Relaxed structures from a DFT study of the etch step *AlF + *O + HF(g) + H2O(g) → *AlF-F + *O-H + H2O(g), where F is shared with Al (HF splitting its H-F bond over AlF and O, with H2O as the proton's relay) on fluorinated α-Al2O3(0001), with 5.1 terminal F and 5.1 bridging F per nm²

They can include metastable forms, forms that only their symmetry keeps from distorting, and reference structures, such as a clean host or a free molecule. Many lattices were held, and may come from another functional. Learned potentials proposed many of the starting structures, and made any amorphous part.

A slab (56 Al, 29 F, 3 H and 71 O atoms), relaxed in r2SCAN+rVV10 with the first 42 atoms held:
159
Lattice="12.5758 0 0 -6.2879 10.891 0 0 0 27.5" pbc="T T F"
F 8.126 1.446 6.001
F 3.639 3.002 6.001
F -0.848 4.56 6
F 7.23 6.113 6.001
F 2.74 7.672 6
F -1.755 9.225 6
F 6.331 10.783 6
Al 0.031 0.167 7.603
Al 8.114 1.724 7.604
Al 3.624 3.28 7.603
Al -0.867 4.836 7.604
Al 7.217 6.391 7.604
Al 2.726 7.947 7.604
Al -1.766 9.503 7.603
F 8.436 0.029 8.319
F 3.944 1.584 8.319
F -0.547 3.14 8.318
F 7.538 4.697 8.318
F 3.046 6.253 8.318
F -1.445 7.808 8.318
F 6.639 9.364 8.318
O 11.106 0.622 8.385
O 1.325 1.072 8.357
O 6.614 2.178 8.385
O 9.409 2.628 8.357
O 2.123 3.734 8.385
O 4.918 4.184 8.357
O -2.368 5.29 8.385
O 0.427 5.74 8.357
O 5.716 6.846 8.385
O -4.065 7.295 8.357
O 1.225 8.402 8.385
O 4.02 8.852 8.357
O -3.267 9.957 8.384
O -0.472 10.407 8.357
Al 5.508 1.033 9.221
Al 1.017 2.589 9.221
Al 9.102 4.145 9.221
Al 4.61 5.701 9.221
Al 0.118 7.257 9.221
Al -4.372 8.813 9.221
Al 3.712 10.369 9.221
Al 2.662 0.472 9.54
Al 10.748 2.028 9.542
Al 6.254 3.58 9.542
Al 1.762 5.135 9.544
Al -2.724 6.693 9.537
Al 5.356 8.251 9.539
Al 0.869 9.808 9.539
O 4.29 0.11 10.467
O 6.813 0.529 10.485
O 9.612 0.898 10.463
O -0.201 1.668 10.461
O 2.323 2.077 10.485
O 5.117 2.454 10.47
O 7.879 3.228 10.458
O 10.407 3.644 10.48
O 0.628 4.009 10.469
O 3.392 4.777 10.468
O 5.912 5.192 10.489
O 8.713 5.571 10.467
O -1.102 6.339 10.459
O 1.426 6.753 10.48
O 4.224 7.12 10.468
O 6.985 7.886 10.468
O -3.069 8.305 10.488
O -0.269 8.68 10.465
O 2.495 9.445 10.462
O 5.019 9.858 10.485
O -4.762 10.231 10.466
Al 0.014 0.017 11.289
Al 8.104 1.574 11.297
Al 3.601 3.118 11.301
Al -0.883 4.679 11.303
Al 7.2 6.228 11.288
Al 2.712 7.788 11.283
Al -1.779 9.346 11.288
Al 5.387 1.03 11.815
Al 0.871 2.587 11.832
Al 8.98 4.143 11.812
Al 4.469 5.69 11.818
Al -0.011 7.256 11.807
Al -4.503 8.809 11.806
Al 3.579 10.372 11.818
O 8.354 0.14 12.63
O 11.164 0.511 12.617
O 1.103 0.924 12.642
O 6.668 2.066 12.629
O 9.183 2.504 12.622
O -0.644 3.241 12.648
O 2.184 3.611 12.624
O 7.46 4.811 12.644
O -2.314 5.183 12.628
O 0.201 5.614 12.619
O 5.767 6.732 12.633
O -1.522 7.921 12.648
O 1.273 8.302 12.621
O 3.799 8.707 12.64
O -3.213 9.84 12.626
O 3.872 1.69 12.656
O 4.699 4.039 12.66
O 2.957 6.351 12.654
O 8.292 7.159 12.661
O 6.56 9.464 12.65
O -0.688 10.264 12.65
Al 2.731 0.565 13.556
Al 10.796 2.116 13.631
Al 6.332 3.666 13.563
Al 1.792 5.21 13.606
Al -2.641 6.777 13.568
Al 5.419 8.346 13.556
Al 0.96 9.916 13.583
Al 12.423 0.011 13.871
Al 8.011 1.558 13.892
Al 3.458 3.102 13.898
Al -0.98 4.661 13.898
Al 7.088 6.216 13.874
Al 2.568 7.785 13.856
Al -1.887 9.338 13.872
O 6.874 0.422 14.732
F 9.578 1.097 14.668
F 0.593 4.213 14.672
O 5.985 5.08 14.744
O 1.496 6.657 14.741
F 4.166 7.23 14.749
F -4.82 10.333 14.717
O -0.392 1.505 14.793
O 2.387 1.94 14.763
F 5.044 2.563 14.808
O 7.66 3.081 14.754
O 10.465 3.554 14.75
O 3.181 4.619 14.777
F 8.644 5.683 14.795
O -1.311 6.199 14.755
O 6.763 7.718 14.787
O -2.997 8.194 14.751
F -0.338 8.79 14.801
O 2.296 9.292 14.768
O 5.087 9.728 14.76
O -2.218 10.838 14.762
Al 4.471 5.548 15.438
Al -4.517 8.677 15.405
Al 5.367 0.873 15.487
Al 8.956 3.977 15.508
Al -0.012 7.092 15.501
Al 0.935 2.153 15.743
Al 3.623 9.935 15.738
F 9.73 0.147 16.967
F 1.152 0.739 17.003
F 0.833 3.235 16.978
F 4.43 6.064 17.025
F -4.623 9.285 16.983
H -4.897 10.663 17.026
F 5.297 1.115 17.105
F 8.867 4.306 17.108
F 0.001 7.414 17.107
H 4.048 7.641 17.121
O 3.845 8.606 17.076
H 3.615 8.94 17.952

A slab (56 Al, 29 F, 3 H and 71 O atoms), relaxed in r2SCAN+rVV10 with the first 42 atoms held:
159
Lattice="12.5758 0 0 -6.2879 10.891 0 0 0 27.5" pbc="T T F"
F 8.126 1.446 6.001
F 3.639 3.002 6.001
F -0.848 4.56 6
F 7.23 6.113 6.001
F 2.74 7.672 6
F -1.755 9.225 6
F 6.331 10.783 6
Al 0.031 0.167 7.603
Al 8.114 1.724 7.604
Al 3.624 3.28 7.603
Al -0.867 4.836 7.604
Al 7.217 6.391 7.604
Al 2.726 7.947 7.604
Al -1.766 9.503 7.603
F 8.436 0.029 8.319
F 3.944 1.584 8.319
F -0.547 3.14 8.318
F 7.538 4.697 8.318
F 3.046 6.253 8.318
F -1.445 7.808 8.318
F 6.639 9.364 8.318
O 11.106 0.622 8.385
O 1.325 1.072 8.357
O 6.614 2.178 8.385
O 9.409 2.628 8.357
O 2.123 3.734 8.385
O 4.918 4.184 8.357
O -2.368 5.29 8.385
O 0.427 5.74 8.357
O 5.716 6.846 8.385
O -4.065 7.295 8.357
O 1.225 8.402 8.385
O 4.02 8.852 8.357
O -3.267 9.957 8.384
O -0.472 10.407 8.357
Al 5.508 1.033 9.221
Al 1.017 2.589 9.221
Al 9.102 4.145 9.221
Al 4.61 5.701 9.221
Al 0.118 7.257 9.221
Al -4.372 8.813 9.221
Al 3.712 10.369 9.221
Al 2.661 0.47 9.543
Al 10.747 2.026 9.543
Al 6.256 3.581 9.54
Al 1.763 5.136 9.541
Al -2.725 6.694 9.539
Al 5.358 8.252 9.539
Al 0.867 9.808 9.541
O 4.291 0.11 10.467
O 6.812 0.528 10.486
O 9.611 0.898 10.464
O -0.2 1.666 10.465
O 2.322 2.077 10.486
O 5.118 2.455 10.468
O 7.878 3.228 10.457
O 10.407 3.643 10.478
O 0.628 4.009 10.466
O 3.392 4.777 10.465
O 5.912 5.193 10.487
O 8.713 5.569 10.464
O -1.099 6.336 10.462
O 1.425 6.751 10.485
O 4.222 7.12 10.464
O 6.985 7.89 10.466
O -3.067 8.305 10.487
O -0.269 8.679 10.466
O 2.494 9.445 10.463
O 5.018 9.858 10.487
O -4.763 10.233 10.469
Al 0.011 0.012 11.304
Al 8.102 1.572 11.298
Al 3.604 3.116 11.291
Al -0.885 4.674 11.294
Al 7.201 6.234 11.287
Al 2.713 7.791 11.283
Al -1.779 9.346 11.294
Al 5.384 1.027 11.818
Al 0.872 2.583 11.826
Al 8.975 4.146 11.809
Al 4.476 5.694 11.811
Al -0.012 7.254 11.811
Al -4.503 8.813 11.813
Al 3.581 10.371 11.823
O 8.353 0.138 12.634
O 11.167 0.508 12.621
O 6.667 2.066 12.63
O 9.18 2.505 12.618
O -0.644 3.246 12.643
O 2.18 3.62 12.618
O 7.46 4.812 12.643
O -2.318 5.189 12.622
O 0.204 5.601 12.635
O 2.963 6.353 12.647
O 5.765 6.734 12.624
O 8.291 7.155 12.647
O -1.52 7.921 12.648
O 1.272 8.298 12.626
O 3.797 8.705 12.642
O -3.214 9.848 12.625
O 1.105 0.929 12.655
O 3.87 1.692 12.652
O 4.699 4.041 12.654
O 6.563 9.475 12.653
O -0.688 10.263 12.654
Al 2.726 0.567 13.576
Al 10.782 2.112 13.614
Al 6.336 3.669 13.562
Al 1.814 5.218 13.576
Al -2.651 6.789 13.571
Al 5.429 8.353 13.56
Al 0.956 9.915 13.587
Al 12.435 0.012 13.902
Al 8.006 1.557 13.896
Al 3.479 3.109 13.878
Al -1.003 4.665 13.879
Al 7.084 6.226 13.871
Al 2.569 7.785 13.859
Al -1.904 9.34 13.88
O 6.871 0.422 14.737
F 9.572 1.105 14.668
O 2.385 1.978 14.746
O 10.462 3.558 14.741
F 0.582 4.127 14.717
O 5.98 5.082 14.736
O 1.488 6.637 14.73
O -3.014 8.197 14.732
O -0.41 1.538 14.769
F 5.047 2.568 14.805
O 7.66 3.084 14.754
O 3.175 4.62 14.769
F 8.64 5.683 14.794
O -1.31 6.19 14.756
F 4.154 7.227 14.755
O 6.759 7.729 14.758
F -0.345 8.787 14.811
O 2.288 9.284 14.777
O 5.074 9.734 14.758
F -4.831 10.331 14.782
O -2.219 10.85 14.761
Al 4.469 5.55 15.435
Al 5.365 0.874 15.492
Al 8.955 3.983 15.505
Al -0.015 7.095 15.496
Al -4.523 8.65 15.486
Al 0.891 2.377 15.577
Al 3.622 9.921 15.748
F 9.742 0.146 16.969
F 1.11 0.838 16.958
F 0.839 3.193 17.039
F 4.411 6.042 17.028
F 5.295 1.128 17.109
F 8.903 4.287 17.111
F 0.027 7.367 17.11
H 4.063 7.635 17.129
O 3.831 8.593 17.082
F -4.589 8.874 17.107
H 1.061 1.42 17.697
H 3.69 8.946 17.969

A slab (56 Al, 29 F, 3 H and 71 O atoms), relaxed in r2SCAN+rVV10 with the first 42 atoms held:
159
Lattice="12.5758 0 0 -6.2879 10.891 0 0 0 27.5" pbc="T T F"
F 8.126 1.446 6.001
F 3.639 3.002 6.001
F -0.848 4.56 6
F 7.23 6.113 6.001
F 2.74 7.672 6
F -1.755 9.225 6
F 6.331 10.783 6
Al 0.031 0.167 7.603
Al 8.114 1.724 7.604
Al 3.624 3.28 7.603
Al -0.867 4.836 7.604
Al 7.217 6.391 7.604
Al 2.726 7.947 7.604
Al -1.766 9.503 7.603
F 8.436 0.029 8.319
F 3.944 1.584 8.319
F -0.547 3.14 8.318
F 7.538 4.697 8.318
F 3.046 6.253 8.318
F -1.445 7.808 8.318
F 6.639 9.364 8.318
O 11.106 0.622 8.385
O 1.325 1.072 8.357
O 6.614 2.178 8.385
O 9.409 2.628 8.357
O 2.123 3.734 8.385
O 4.918 4.184 8.357
O -2.368 5.29 8.385
O 0.427 5.74 8.357
O 5.716 6.846 8.385
O -4.065 7.295 8.357
O 1.225 8.402 8.385
O 4.02 8.852 8.357
O -3.267 9.957 8.384
O -0.472 10.407 8.357
Al 5.508 1.033 9.221
Al 1.017 2.589 9.221
Al 9.102 4.145 9.221
Al 4.61 5.701 9.221
Al 0.118 7.257 9.221
Al -4.372 8.813 9.221
Al 3.712 10.369 9.221
Al 2.663 0.473 9.539
Al 10.749 2.029 9.542
Al 6.253 3.58 9.544
Al 1.764 5.137 9.542
Al -2.726 6.692 9.538
Al 5.356 8.248 9.541
Al 0.867 9.806 9.539
O 4.289 0.111 10.465
O 6.815 0.525 10.487
O 9.612 0.899 10.468
O -0.201 1.664 10.465
O 2.323 2.078 10.488
O 5.116 2.452 10.47
O 7.885 3.22 10.468
O 10.405 3.64 10.486
O 0.629 4.009 10.461
O 3.392 4.779 10.466
O 5.914 5.189 10.484
O 8.712 5.566 10.464
O -1.105 6.342 10.453
O 1.426 6.755 10.477
O 4.221 7.122 10.467
O 6.985 7.888 10.464
O -3.071 8.306 10.487
O -0.271 8.682 10.464
O 2.495 9.448 10.466
O 5.016 9.862 10.488
O -4.76 10.232 10.462
Al 0.021 0.011 11.284
Al 8.101 1.567 11.295
Al 3.602 3.123 11.311
Al -0.878 4.687 11.296
Al 7.199 6.226 11.286
Al 2.708 7.786 11.291
Al -1.783 9.348 11.289
Al 5.373 1.034 11.815
Al 0.889 2.591 11.825
Al 8.98 4.137 11.818
Al 4.463 5.689 11.821
Al -0.013 7.262 11.806
Al -4.501 8.806 11.809
Al 3.582 10.369 11.811
O 11.151 0.516 12.635
O 1.103 0.923 12.647
O 6.665 2.067 12.624
O -0.627 3.255 12.626
O 2.186 3.619 12.618
O 7.461 4.801 12.645
O -2.318 5.18 12.627
O 0.196 5.627 12.605
O 5.764 6.73 12.614
O 8.29 7.15 12.65
O -1.528 7.926 12.641
O 1.275 8.306 12.618
O 3.798 8.712 12.647
O 6.559 9.471 12.636
O -3.218 9.847 12.624
O -0.695 10.268 12.643
O 8.364 0.139 12.659
O 3.867 1.692 12.662
O 9.195 2.476 12.657
O 4.696 4.037 12.651
O 2.955 6.36 12.654
Al 5.425 8.338 13.548
Al 2.733 0.57 13.579
Al 10.855 2.144 13.581
Al 6.313 3.675 13.57
Al 1.791 5.22 13.615
Al -2.648 6.783 13.562
Al 0.925 9.904 13.57
Al 12.466 0.012 13.868
Al 7.972 1.564 13.881
Al 3.438 3.111 13.916
Al -0.978 4.674 13.895
Al 7.072 6.212 13.869
Al 2.576 7.78 13.873
Al -1.907 9.335 13.876
F 0.588 4.252 14.639
O 6.862 0.42 14.729
O 10.46 3.534 14.723
O 5.968 5.083 14.728
O 1.477 6.675 14.74
O 6.75 7.726 14.743
O -3.012 8.192 14.739
O 5.09 9.742 14.729
O -0.417 1.504 14.78
O 2.365 1.947 14.765
F 5.039 2.56 14.813
O 7.659 3.075 14.756
O 3.185 4.642 14.768
F 8.63 5.677 14.809
O -1.328 6.2 14.751
F 4.151 7.248 14.784
F -0.34 8.794 14.78
O 2.274 9.3 14.765
F -4.824 10.291 14.762
O -2.219 10.839 14.762
F 9.513 0.997 14.869
Al 5.355 0.87 15.499
Al 8.961 3.984 15.493
Al 4.47 5.556 15.495
Al -0.03 7.087 15.51
Al -4.528 8.63 15.457
Al 3.578 10.206 15.45
Al 0.927 2.09 15.816
F 1.085 0.756 16.915
F 0.721 3.317 16.904
F 5.345 1.085 17.119
F 8.933 4.207 17.111
F 4.512 5.914 17.092
F -0.074 7.434 17.106
F -4.704 8.767 17.105
F 3.749 10.338 17.109
H 0.293 0.031 17.758
H 5.125 10.147 17.918
H 6.552 9.364 18.026
O 6.054 10.179 18.278

A slab (56 Al, 29 F, 1 H and 70 O atoms), relaxed in r2SCAN+rVV10 with the first 42 atoms held:
156
Lattice="12.5758 0 0 -6.2879 10.891 0 0 0 27.5" pbc="T T F"
F 8.126 1.446 6.001
F 3.639 3.002 6.001
F -0.848 4.56 6
F 7.23 6.113 6.001
F 2.74 7.672 6
F -1.755 9.225 6
F 6.331 10.783 6
Al 0.031 0.167 7.603
Al 8.114 1.724 7.604
Al 3.624 3.28 7.603
Al -0.867 4.836 7.604
Al 7.217 6.391 7.604
Al 2.726 7.947 7.604
Al -1.766 9.503 7.603
F 8.436 0.029 8.319
F 3.944 1.584 8.319
F -0.547 3.14 8.318
F 7.538 4.697 8.318
F 3.046 6.253 8.318
F -1.445 7.808 8.318
F 6.639 9.364 8.318
O 11.106 0.622 8.385
O 1.325 1.072 8.357
O 6.614 2.178 8.385
O 9.409 2.628 8.357
O 2.123 3.734 8.385
O 4.918 4.184 8.357
O -2.368 5.29 8.385
O 0.427 5.74 8.357
O 5.716 6.846 8.385
O -4.065 7.295 8.357
O 1.225 8.402 8.385
O 4.02 8.852 8.357
O -3.267 9.957 8.384
O -0.472 10.407 8.357
Al 5.508 1.033 9.221
Al 1.017 2.589 9.221
Al 9.102 4.145 9.221
Al 4.61 5.701 9.221
Al 0.118 7.257 9.221
Al -4.372 8.813 9.221
Al 3.712 10.369 9.221
Al 10.75 2.017 9.543
Al 6.258 3.58 9.534
Al 1.765 5.138 9.536
Al -2.724 6.687 9.537
Al 5.364 8.263 9.544
Al 0.863 9.804 9.543
Al 2.64 0.463 9.557
O 9.578 0.892 10.431
O -0.206 1.693 10.45
O 2.346 2.11 10.446
O 4.285 0.108 10.472
O 6.805 0.516 10.49
O 5.126 2.453 10.461
O 7.88 3.22 10.462
O 10.405 3.631 10.5
O 0.629 4.025 10.472
O 3.396 4.789 10.463
O 5.915 5.191 10.485
O 8.72 5.558 10.463
O -1.099 6.329 10.48
O 1.419 6.75 10.501
O 4.225 7.128 10.47
O 6.996 7.87 10.468
O -3.053 8.294 10.487
O -0.272 8.673 10.481
O 2.488 9.434 10.479
O 5.025 9.851 10.505
O -4.773 10.215 10.475
Al 8.096 1.558 11.279
Al 3.618 3.121 11.271
Al -0.884 4.67 11.307
Al 7.211 6.215 11.284
Al 2.714 7.788 11.296
Al -1.778 9.351 11.313
Al -0.019 0.077 11.429
Al 5.354 1.024 11.815
Al 0.91 2.594 11.788
Al 8.979 4.113 11.819
Al 4.488 5.705 11.802
Al -0.025 7.249 11.83
Al -4.447 8.764 11.757
Al 3.581 10.365 11.809
O 11.101 0.502 12.549
O 1.171 0.996 12.532
O 3.857 1.705 12.644
O 6.645 2.059 12.617
O 9.174 2.451 12.639
O 2.175 3.658 12.615
O 4.698 4.047 12.635
O 7.455 4.789 12.636
O -2.315 5.157 12.635
O 2.977 6.383 12.64
O 5.764 6.741 12.623
O 8.3 7.123 12.644
O 6.62 9.4 12.639
O -3.234 9.827 12.623
O 8.336 0.111 12.665
O -0.583 3.23 12.693
O 0.204 5.58 12.68
O -1.538 7.906 12.685
O 1.263 8.294 12.66
O 3.795 8.717 12.701
O -0.721 10.258 12.657
H -5.624 9.94 13.392
Al 2.632 0.578 13.548
Al 10.888 1.996 13.521
Al 1.857 5.259 13.529
Al 6.317 3.666 13.559
Al -2.672 6.772 13.603
Al 5.429 8.344 13.61
Al 0.883 9.901 13.575
Al 3.483 3.131 13.848
Al 7.947 1.552 13.858
Al -1.041 4.615 13.906
Al 7.065 6.199 13.86
Al 2.575 7.788 13.9
Al -1.998 9.334 13.921
O 6.833 0.411 14.732
O 2.387 2.026 14.722
O 7.636 3.056 14.747
O 10.439 3.447 14.699
O 3.158 4.64 14.742
O 5.956 5.065 14.717
O 1.463 6.626 14.726
F -4.886 10.491 14.682
O -0.529 1.404 14.843
F 5.029 2.576 14.794
F 8.636 5.623 14.789
O -1.335 6.141 14.782
F 4.127 7.216 14.816
O 6.756 7.686 14.763
O -3.076 8.183 14.787
F -0.38 8.78 14.82
O 2.25 9.285 14.847
O 5.092 9.665 14.817
O -2.268 10.87 14.754
F 9.443 0.981 14.862
F 0.472 4.009 15.045
Al 0.839 2.306 15.388
Al 3.569 10.237 15.408
Al 5.319 0.882 15.477
Al 8.956 3.929 15.486
Al 4.464 5.527 15.492
Al -0.046 7.082 15.493
Al -4.531 8.219 15.84
Al 6.161 10.771 15.791
F -5.491 9.512 16.696
F 0.8 1.223 16.79
F 4.487 10.807 16.803
F 5.308 1.137 17.094
F 9.008 4.036 17.115
F 4.422 5.785 17.106
F 8.36 7.238 17.121
F 0.003 7.342 17.106

A slab (56 Al, 29 F, 1 H and 70 O atoms), relaxed in r2SCAN+rVV10 with the first 42 atoms held:
156
Lattice="12.5758 0 0 -6.2879 10.891 0 0 0 27.5" pbc="T T F"
F 8.126 1.446 6.001
F 3.639 3.002 6.001
F -0.848 4.56 6
F 7.23 6.113 6.001
F 2.74 7.672 6
F -1.755 9.225 6
F 6.331 10.783 6
Al 0.031 0.167 7.603
Al 8.114 1.724 7.604
Al 3.624 3.28 7.603
Al -0.867 4.836 7.604
Al 7.217 6.391 7.604
Al 2.726 7.947 7.604
Al -1.766 9.503 7.603
F 8.436 0.029 8.319
F 3.944 1.584 8.319
F -0.547 3.14 8.318
F 7.538 4.697 8.318
F 3.046 6.253 8.318
F -1.445 7.808 8.318
F 6.639 9.364 8.318
O 11.106 0.622 8.385
O 1.325 1.072 8.357
O 6.614 2.178 8.385
O 9.409 2.628 8.357
O 2.123 3.734 8.385
O 4.918 4.184 8.357
O -2.368 5.29 8.385
O 0.427 5.74 8.357
O 5.716 6.846 8.385
O -4.065 7.295 8.357
O 1.225 8.402 8.385
O 4.02 8.852 8.357
O -3.267 9.957 8.384
O -0.472 10.407 8.357
Al 5.508 1.033 9.221
Al 1.017 2.589 9.221
Al 9.102 4.145 9.221
Al 4.61 5.701 9.221
Al 0.118 7.257 9.221
Al -4.372 8.813 9.221
Al 3.712 10.369 9.221
Al 2.649 0.467 9.543
Al 6.26 3.584 9.533
Al 1.763 5.137 9.534
Al -2.732 6.693 9.539
Al 0.855 9.803 9.535
Al 10.755 2.013 9.555
Al 5.363 8.263 9.553
O 6.991 7.872 10.446
O 4.288 0.115 10.463
O 6.808 0.523 10.486
O 9.599 0.894 10.479
O -0.22 1.656 10.502
O 2.341 2.107 10.45
O 5.131 2.459 10.456
O 7.883 3.219 10.471
O 10.403 3.631 10.499
O 0.62 4.012 10.467
O 3.392 4.79 10.461
O 5.914 5.193 10.487
O 8.713 5.559 10.467
O -1.102 6.328 10.474
O 1.416 6.74 10.488
O 4.219 7.129 10.467
O -3.065 8.292 10.484
O -0.28 8.675 10.463
O 2.477 9.431 10.462
O 5.004 9.874 10.516
O -4.757 10.223 10.46
Al 8.087 1.566 11.309
Al 3.62 3.132 11.261
Al -0.89 4.674 11.298
Al 7.2 6.234 11.291
Al 2.703 7.775 11.296
Al -1.796 9.345 11.286
Al -6.218 10.874 11.454
Al 5.382 1.031 11.801
Al 0.889 2.589 11.796
Al 8.961 4.136 11.816
Al 4.495 5.72 11.812
Al -0.029 7.254 11.815
Al -4.523 8.793 11.812
Al 3.514 10.33 11.774
O 8.317 0.142 12.636
O 1.172 0.998 12.565
O 3.883 1.727 12.614
O 6.659 2.072 12.625
O 2.161 3.657 12.619
O 4.693 4.056 12.636
O -2.327 5.173 12.632
O 2.979 6.389 12.636
O 5.764 6.755 12.624
O 1.263 8.288 12.606
O 6.596 9.442 12.62
O -3.234 9.843 12.605
O -0.724 10.261 12.641
O 11.045 0.464 12.69
O 9.187 2.474 12.664
O -0.617 3.249 12.688
O 7.453 4.802 12.651
O 0.195 5.584 12.665
O 8.284 7.135 12.653
O -1.54 7.916 12.655
O 3.802 8.735 12.683
Al 2.699 0.607 13.431
Al 1.852 5.277 13.527
H 4.98 10.804 13.492
Al 10.799 2.13 13.574
Al 6.319 3.679 13.57
Al -2.678 6.788 13.57
Al 5.486 8.465 13.593
Al 0.893 9.905 13.555
Al 3.487 3.149 13.845
Al 7.946 1.531 13.918
Al -1.039 4.671 13.899
Al 7.031 6.233 13.873
Al 2.579 7.814 13.891
Al -1.97 9.342 13.881
O 6.773 0.417 14.717
O -0.486 1.511 14.729
O 2.395 1.987 14.694
O 10.427 3.522 14.739
O 3.14 4.644 14.743
O 5.934 5.083 14.721
O 1.451 6.646 14.703
O -3.061 8.195 14.735
O 2.19 9.326 14.713
O -2.329 10.864 14.719
F 5.011 2.575 14.793
O 7.633 3.068 14.762
F 8.602 5.673 14.822
O -1.342 6.186 14.762
F 4.098 7.24 14.839
O 6.725 7.729 14.787
F -0.411 8.791 14.816
F 9.403 0.945 14.916
O 4.964 9.794 14.862
F 0.485 4.07 15.009
Al 0.877 2.387 15.355
Al 5.266 0.868 15.473
Al 8.92 3.979 15.509
Al 4.436 5.56 15.5
Al -0.041 7.109 15.495
F -5.086 10.166 15.615
Al -4.518 8.439 15.668
Al 12.212 0.119 15.804
Al 3.392 10.045 15.787
F 0.682 1.422 16.8
F 10.856 0.232 16.861
F 5.217 1.089 17.09
F 8.951 4.181 17.127
F 4.416 5.698 17.124
F -0.059 7.281 17.116
F 3.056 9.179 17.153
F -4.444 8.165 17.278

A slab (56 Al, 29 F, 1 H and 70 O atoms), relaxed in r2SCAN+rVV10 with the first 42 atoms held:
156
Lattice="12.5758 0 0 -6.2879 10.891 0 0 0 27.5" pbc="T T F"
F 8.126 1.446 6.001
F 3.639 3.002 6.001
F -0.848 4.56 6
F 7.23 6.113 6.001
F 2.74 7.672 6
F -1.755 9.225 6
F 6.331 10.783 6
Al 0.031 0.167 7.603
Al 8.114 1.724 7.604
Al 3.624 3.28 7.603
Al -0.867 4.836 7.604
Al 7.217 6.391 7.604
Al 2.726 7.947 7.604
Al -1.766 9.503 7.603
F 8.436 0.03 8.319
F 3.944 1.584 8.319
F -0.547 3.14 8.318
F 7.538 4.697 8.318
F 3.046 6.253 8.318
F -1.444 7.808 8.318
F 6.639 9.364 8.318
O 11.106 0.622 8.385
O 1.325 1.072 8.357
O 6.614 2.178 8.385
O 9.409 2.628 8.357
O 2.123 3.734 8.385
O 4.918 4.184 8.357
O -2.368 5.29 8.385
O 0.427 5.74 8.357
O 5.716 6.846 8.385
O -4.065 7.296 8.357
O 1.225 8.402 8.385
O 4.02 8.852 8.357
O -3.267 9.957 8.384
O -0.472 10.407 8.357
Al 5.508 1.033 9.221
Al 1.017 2.589 9.221
Al 9.102 4.145 9.221
Al 4.61 5.701 9.221
Al 0.118 7.257 9.221
Al -4.372 8.813 9.221
Al 3.712 10.369 9.221
Al 2.649 0.468 9.543
Al 6.259 3.584 9.532
Al 1.761 5.134 9.537
Al -2.73 6.693 9.538
Al 5.365 8.264 9.55
Al 0.857 9.805 9.535
Al 10.754 2.013 9.555
O 2.34 2.103 10.45
O 6.993 7.871 10.444
O 4.29 0.113 10.466
O 6.81 0.524 10.486
O 9.598 0.891 10.476
O -0.22 1.656 10.5
O 5.129 2.458 10.458
O 7.877 3.226 10.46
O 10.405 3.635 10.493
O 0.618 4.011 10.473
O 3.389 4.788 10.462
O 5.912 5.193 10.487
O 8.713 5.563 10.465
O -1.1 6.33 10.475
O 1.416 6.743 10.494
O 4.221 7.128 10.466
O -3.062 8.294 10.485
O -0.273 8.676 10.468
O 2.477 9.428 10.464
O 5.005 9.869 10.513
O -4.756 10.223 10.459
Al 8.089 1.575 11.304
Al 3.614 3.127 11.262
Al -0.894 4.672 11.302
Al 7.201 6.236 11.287
Al 2.709 7.774 11.291
Al -1.789 9.346 11.289
Al -6.22 10.875 11.45
Al 5.384 1.028 11.804
Al 0.869 2.586 11.808
Al 8.961 4.144 11.809
Al 4.495 5.713 11.809
Al -0.024 7.255 11.819
Al -4.515 8.794 11.807
Al 3.514 10.33 11.776
O 8.322 0.132 12.644
O 1.172 0.994 12.568
O 3.881 1.723 12.62
O 6.655 2.069 12.626
O 9.171 2.496 12.626
O 2.156 3.646 12.625
O 4.688 4.051 12.636
O 7.45 4.806 12.644
O -2.327 5.18 12.628
O 2.976 6.382 12.633
O 5.764 6.754 12.62
O 8.289 7.137 12.649
O 1.268 8.295 12.631
O 6.604 9.441 12.613
O -3.229 9.844 12.607
O 11.059 0.462 12.667
O -0.635 3.236 12.707
O 0.198 5.58 12.668
O -1.534 7.919 12.656
O 3.801 8.73 12.69
O -0.714 10.264 12.651
Al 2.697 0.603 13.434
Al 1.852 5.263 13.527
H 5.003 10.813 13.461
Al 10.739 2.112 13.622
Al 6.316 3.678 13.562
Al -2.675 6.792 13.568
Al 5.507 8.443 13.565
Al 0.912 9.91 13.588
Al 7.961 1.547 13.908
Al 3.48 3.136 13.851
Al -1.042 4.666 13.899
Al 7.037 6.223 13.87
Al 2.579 7.793 13.881
Al -1.961 9.347 13.879
O 6.808 0.42 14.738
F 9.505 1.123 14.742
O -0.501 1.486 14.74
O 2.385 1.974 14.708
O 3.137 4.632 14.745
O 5.932 5.081 14.713
O 1.455 6.633 14.706
O -3.053 8.201 14.736
O -2.315 10.866 14.723
F 5.008 2.569 14.799
O 7.623 3.081 14.753
O 10.424 3.553 14.752
F 8.602 5.678 14.825
O -1.336 6.191 14.761
F 4.099 7.211 14.831
O 6.737 7.718 14.779
F -0.387 8.8 14.805
O 2.223 9.294 14.795
O 4.998 9.723 14.869
F 0.482 4.05 15.027
Al 0.859 2.362 15.365
Al 5.284 0.868 15.473
Al 8.909 3.982 15.512
Al 4.438 5.536 15.507
Al -0.037 7.11 15.487
F -5.108 10.16 15.646
Al -4.516 8.437 15.666
Al 12.168 0.098 15.807
Al 3.522 9.664 15.902
F 10.737 0.078 16.845
F 0.61 1.397 16.823
F 5.232 1.075 17.094
F 8.923 4.167 17.134
F 4.437 5.628 17.134
F -0.036 7.363 17.099
F 3.428 8.6 17.148
F -4.44 8.144 17.275
